Computed values

Within r²SCAN, intermetallic CaIr₃ in R-3m is found to have a heat of formation of -0.32 eV per atom.
YIn3N4 in R3m was studied in r²SCAN, where its heat of formation equals -0.51 eV per atom.
Fe1 Ge1 Sc1 Se5 in P-1 was studied in r²SCAN+rVV10, where its calculated bandgap equals 0.64 eV.
Within HSE06, LiAgSn₂F₁₀·2H₂O in P1 is found to have a calculated bandgap of 3.91 eV.